Calculated properties

ordered Hf0.5Ti0.5Si (space group Amm2, #38)
functional: DFT (r2SCAN)
formation enthalpy: -0.80 eV/atom

AlGaInSb3 (space group Cm, #8)
functional: DFT-PBEsol
formation enthalpy: -0.09 eV/atom

TaMoS2Se2 (space group P-6m2, #187)
functional: rVV10
formation enthalpy: -0.88 eV/atom

ordered In0.25Al0.25Ga0.5Sb (space group I-4, #82)
functional: DFT-PBEsol
formation enthalpy: -0.10 eV/atom

CuRhZn2 (space group P4mm, #99)
functional: TPSS
formation enthalpy: -0.15 eV/atom

ordered SnCdSe0.5Te1.5 (space group R3m, #160)
functional: hybrid DFT (HSE06)
remark: doubtful: it includes the strain energy of another functional's geometry
formation enthalpy: -0.36 eV/atom

ordered AlP0.2As0.8 (space group R3m, #160)
functional: DFT-PBEsol
formation enthalpy: -0.46 eV/atom

chalcopyrite lithium indium disulfide
functional: r2SCAN+rVV10
formation enthalpy: -1.18 eV/atom

Al4ScP3Se3 (space group Pmm2, #25)
functional: DFT-PBEsol
formation enthalpy: -0.71 eV/atom

CdPb2Se3 (space group P-3m1)
functional: rMS-RPBEl
remark: doubtful: it includes the strain energy of another functional's geometry
formation enthalpy: -0.44 eV/atom

MgZr4Ag (space group P4/mmm)
functional: DFT-PBEsol
formation enthalpy: -0.06 eV/atom

MoTa4 (space group R-3m, #166)
functional: hybrid DFT (HSE06)
remark: doubtful: it includes the strain energy of another functional's geometry
formation enthalpy: -0.09 eV/atom

Lu4Ba3O9 (space group R32, #155)
functional: DFT (r2SCAN)
formation enthalpy: -3.48 eV/atom

SrBa2P2O6 (space group C2/m, #12)
functional: DFT (r2SCAN)
formation enthalpy: -2.50 eV/atom

ordered AgBTe1.5Se0.5 (space group C2, #5)
functional: DFT (r2SCAN)
formation enthalpy: 0.08 eV/atom

CuSbSn (space group P4/nmm, #129)
functional: hybrid DFT (HSE06)
remark: doubtful: it includes the strain energy of another functional's geometry
formation enthalpy: 0.09 eV/atom